Simulation summary

Q: What does r²SCAN give for ZnSc4Se2S (P2/m)?
A: The zinc 3d occupation number per atom is 9.9, the occupied Zn 3d band centre relative to EF is -7.32 eV, the scandium 3d occupation number per atom is 2.0, the occupied Sc 3d band centre relative to EF is -2.48 eV, the selenium 4p occupation number per atom is 4.8 and the occupied Se 4p band centre relative to EF is -4.72 eV.

Q: What does r²SCAN give for Cu3MgCr8Se16 (R3m)?
A: The copper 3d occupation number per atom is 9.7, the occupied Cu 3d band centre relative to EF is -2.14 eV, the chromium 3d occupation number per atom is 4.7, the occupied Cr 3d band centre relative to EF is -2.11 eV, the selenium 4p occupation number per atom is 4.7 and the occupied Se 4p band centre relative to EF is -2.97 eV.

Q: What does r2SCAN+rVV10 give for C8H18ClLiN2O4 (Fdd2)?
A: The carbon 2p occupation number per atom is 2.7, the barycentre of the filled part of the C 2p band referenced to the valence band edge Ev is -5.19 eV, the oxygen 2p occupation number per atom is 4.8, the barycentre of the filled part of the O 2p band referenced to the valence band edge Ev is -3.03 eV, the nitrogen 2p occupation number per atom is 3.0 and the barycentre of the filled part of the N 2p band referenced to the valence band edge Ev is -6.55 eV.

Q: What does r2SCAN+U give for Sr3AcV2O8 (C2)?
A: The actinium 6d occupation number per atom is 1.2, the barycentre of the filled part of the Ac 6d band referenced to the valence band edge Ev is -4.40 eV, the actinium 5f occupation number per atom is 0.4, the barycentre of the filled part of the Ac 5f band referenced to the valence band edge Ev is -3.89 eV, the vanadium 3d occupation number per atom is 3.0 and the barycentre of the filled part of the V 3d band referenced to the valence band edge Ev is -3.64 eV.

Task: estimate the r2SCAN+rVV10 result for C6H8ClNO (P21/c).
Answer: nitrogen 2p occupation number per atom 3.9, barycentre of the filled part of the N 2p band referenced to the valence band edge Ev -8.24 eV, chlorine 3p occupation number per atom 5.7 and barycentre of the filled part of the Cl 3p band referenced to the valence band edge Ev -1.60 eV

Task: estimate the r2SCAN+U result for Na2CuZnF6 (P21/c).
Answer: copper 3d occupation number per atom 9.1, barycentre of the filled part of the Cu 3d band referenced to the valence band edge Ev -3.41 eV, zinc 3d occupation number per atom 10, barycentre of the filled part of the Zn 3d band referenced to the valence band edge Ev -3.80 eV, fluorine 2p occupation number per atom 5.8 and barycentre of the filled part of the F 2p band referenced to the valence band edge Ev -3.38 eV

Q: What does r²SCAN give for La7Ga3N2 (Cmmm)?
A: The lanthanum 5d occupation number per atom is 1.9, the occupied La 5d band centre relative to EF is -1.68 eV, the lanthanum 4f occupation number per atom is 0.2, the occupied La 4f band centre relative to EF is -1.74 eV, the gallium 4s occupation number per atom is 1.3 and the occupied Ga 4s band centre relative to EF is -5.60 eV.

Task: estimate the r²SCAN result for La3Cu4P4O2 (I4/mmm).
Answer: lanthanum 5d occupation number per atom 1.7, occupied La 5d band centre relative to EF -3.43 eV, lanthanum 4f occupation number per atom 0.2, occupied La 4f band centre relative to EF -2.40 eV, copper 3d occupation number per atom 9.7 and occupied Cu 3d band centre relative to EF -3.22 eV